First-principles data

Crystal & Symmetry & Case & Method & Average DOS within approximately ±0.4 eV of the Fermi level [states/eV per atom] \\
\hline
AuN3Ti4 & P6_3/mmc & Cl on the N site (site 1 of 2), 16.7% Cl doping & mBEEF & 0.562 \\
211 MAX phase AlCTa2 & - & Cd on the Ta site, sublattice concentration 1/16 & DFT-PBEsol & 0.306 \\
InPt2ScSr & I-4m2 & - & EV93 & 0.648 \\
TiPd3 & I4/mmm & Cd substituting for Pd (site 2 of 2), 1 in 24 & DFT-PBEsol & 0.554 \\
GeHfTi & P31m & neutral Ge vacancy defect (next to 6 Hf and 3 Ti), 27-atom host supercell & rev-vdW-DF2 & 0.758 \\
ordered ZrSe0.5TeS0.5 & Cm & - & vdW-DF-cx & 0.201 \\
Au4Si3Sr2Zn & P-4m2 & neutral Sr vacancy defect, 30-atom host supercell & DFT-HSE06 & 0.323 \\
AuNi2Sn4 & R-3m & - & HSE03 & 0.308 \\
In6NPSb4 & Pmm2 & Ge substituting for Sb (site 1 of 2), 1 in 8 & SOGGA & 0.204 \\
MnTa3 & P4/mmm & - & MS-PBEl & 0.690 \\
AsAuSr & P-6m2 & neutral As self-interstitial, 36-atom host supercell & DFT-PBEsol & 0.175 \\
CSi5 & P2/m & neutral Si vacancy defect (site 5 of 5), 48-atom host supercell & DFT (LDA) & 0.145 \\